Calculated properties

ordered In0.5Ga0.5N in Cm by PBEsol => unit-cell edge length a 5.822 Å, unit-cell parameter b 10.07 Å, length of lattice vector c 5.429 Å, mass density 6.651 g/cm³, nearest-neighbor distance averaged over all atoms 1.996 Å, cell angle beta (conventional cell) 90.00 degrees
GaAlO3 in R-3, -1% uniaxial strain along [11-20] by PBE => unit-cell edge length a 4.925 Å, length of lattice vector c 13.41 Å, mass density 5.152 g/cm³, nearest-neighbor distance averaged over all atoms 1.890 Å, shortest Al–neighbor distance in the first coordination shell 1.877 Å, longest Al–neighbour distance in the first coordination sphere 1.978 Å
Sc2In3GaN6 in Cm, +1.2% equibiaxial strain in (001) by PBEsol => unit-cell edge length a 10.24 Å, unit-cell parameter b 4.621 Å, length of lattice vector c 6.341 Å, mass density 6.878 g/cm³, nearest-neighbor distance averaged over all atoms 2.200 Å, shortest N–neighbor distance in the first coordination shell 2.167 Å
Ti2TaRu3 in Cmmm by PBEsol => unit-cell edge length a 6.149 Å, unit-cell parameter b 18.45 Å, length of lattice vector c 3.083 Å, mass density 11.01 g/cm³, nearest-neighbor distance averaged over all atoms 2.657 Å, shortest Ru–neighbor distance in the first coordination shell 2.642 Å
ordered Ge0.75Sn0.25 in P-4m2, ε_[110] = -2.4%, uniaxial by PBE => unit-cell edge length a 4.196 Å, length of lattice vector c 6.053 Å, mass density 5.247 g/cm³, nearest-neighbor distance averaged over all atoms 2.558 Å, shortest Ge–neighbor distance in the first coordination shell 2.528 Å, longest Ge–neighbour distance in the first coordination sphere 2.648 Å
ordered Hf0.25Ti0.25Zr0.5O2 in I-42m, +1.5% equibiaxial strain in (110) by PBE => unit-cell edge length a 5.053 Å, length of lattice vector c 10.67 Å, mass density 6.549 g/cm³, nearest-neighbor distance averaged over all atoms 1.985 Å, shortest O–neighbor distance in the first coordination shell 1.847 Å, longest O–neighbour distance in the first coordination sphere 2.266 Å
SrLiSn in P6_3/mmc, +1.5% equibiaxial strain in (0001) by PBEsol => unit-cell edge length a 5.139 Å, length of lattice vector c 14.69 Å, mass density 4.216 g/cm³, nearest-neighbor distance averaged over all atoms 3.127 Å, shortest Li–neighbor distance in the first coordination shell 2.977 Å, longest Li–neighbour distance in the first coordination sphere 2.977 Å
Ba2YFe4O8 in Cmmm by PBE+U => unit-cell edge length a 4.039 Å, unit-cell parameter b 27.32 Å, length of lattice vector c 3.937 Å
Hf3V2S2Se8 in P3m1 by PBE+D3(BJ) => unit-cell edge length a 3.573 Å, length of lattice vector c 29.33 Å, mass density 6.828 g/cm³, nearest-neighbor distance averaged over all atoms 2.567 Å
TiTaSi4 in Amm2, -0.75% equibiaxial strain in (001) by PBEsol => unit-cell edge length a 3.549 Å, unit-cell parameter b 3.502 Å, length of lattice vector c 13.65 Å, mass density 6.677 g/cm³, nearest-neighbor distance averaged over all atoms 2.489 Å, shortest Si–neighbor distance in the first coordination shell 2.402 Å
TeSe3 in P4/mmm, +0.8% uniaxial strain along [001] by r2SCAN => unit-cell edge length a 5.772 Å, length of lattice vector c 2.995 Å, mass density 6.067 g/cm³, nearest-neighbor distance averaged over all atoms 2.886 Å, shortest Se–neighbor distance in the first coordination shell 2.886 Å, longest Se–neighbour distance in the first coordination sphere 2.995 Å
MoReSn2S8 in P3m1, +1.5% equibiaxial strain in (0001) by PBE+D3(BJ) => unit-cell edge length a 3.444 Å, length of lattice vector c 23.45 Å, mass density 5.352 g/cm³, nearest-neighbor distance averaged over all atoms 2.513 Å, shortest Re–neighbor distance in the first coordination shell 2.431 Å, longest Re–neighbour distance in the first coordination sphere 2.433 Å